Calculated properties

optB86b-vdW predicts that an antiparallel bilayer of CdI2-type ZnI2 sliding from AbC AcB to AbC BaC stacking (sites lettered from the bottom, anions in capitals) (remark: the same calculation in r2SCAN+rVV10 missed its lab check; sensitive to the choice of valence shells) has a shear DW width (FK model) of 2.87 nm.
DFT-LDA gives a bilayer of ZrSSe (Se-Zr-S from the bottom) on ZrSSe (S-Zr-Se from the bottom) sliding from AbC AcB to AbC BaC stacking (sites lettered from the bottom, anions in capitals) (remark: the same calculation in r2SCAN+rVV10 missed its lab check) a shear DW width (FK model) of 4.13 nm.